Calculated properties

Calculations on BaSiH3 (C2/m) with HSE06 yield a calculated band gap of 1.32 eV.
Calculations on Pt3Ge (platinum germanide) (P4/mbm) with PBE yield a calculated band gap of 0.00 eV.
With r2SCAN, we obtain for intermetallic TiNbMo (P-3m1) a net magnetic moment of 0.00 μB/atom.
With r2SCAN, we obtain for ZrTa4C5 (zirconium tantalum carbide) (R-3m) a volume of 11.4 Å³/atom.